Calculations on a Ta dopant on a Zr site in Hf4ZrCu in P4/mmm (1 of 4 replaced) with AM05 (remark: doubtful: it includes the strain energy of another functional's geometry) yield an energy of substitution of 0.57 eV. Calculations on a Mo dopant on a vanadium site in Sr3MgV2O9 in P-3m1 (1 of 6 replaced) with r²SCAN+rVV10 (remark: doubtful: it includes the strain energy of another functional's geometry) yield an energy of substitution of 1.16 eV. With optB88-vdW, we obtain for an In dopant on a Cd site (site 3 of 3) in ordered Cd0.5Hg0.5Te in P3m1 (1 of 9 replaced) (remark: doubtful: it includes the strain energy of another functional's geometry) an energy of substitution of 0.46 eV. Calculations on O substituting for N (site 2 of 2) in Ga7N2P3As2 in P1 (1 in 4) with SevenNet-0 (machine-learned potential) yield an energy of substitution of -2.35 eV. With LDA, we obtain for an In dopant on a Pb site in MgPbF6 in R-3 (1 of 4 replaced) (remark: doubtful: it includes the strain energy of another functional's geometry) an energy of substitution of 0.37 eV. Calculations on a Li dopant on a Ni site in spinel Ni2GeO4 (1 of 8 replaced) with r²SCAN+rVV10 (remark: doubtful: it includes the strain energy of another functional's geometry) yield an energy of substitution of -1.08 eV. Calculations on Bi substituting for Cd (site 2 of 2) in Cd2GeSiP4 in I-4 (1 in 10) with HSE06 yield an energy of substitution of 2.71 eV. Calculations on a Cl dopant on an O site (site 6 of 6) in Ca2LaNbO6 in Pc (1 of 24 replaced) with PBEsol yield an energy of substitution of 3.31 eV.